[HSEsol] Al3PAs2 [P63mc, #186], (10-10) surface, 3.4 Å thick: CBM depth below vacuum = 2.9 eV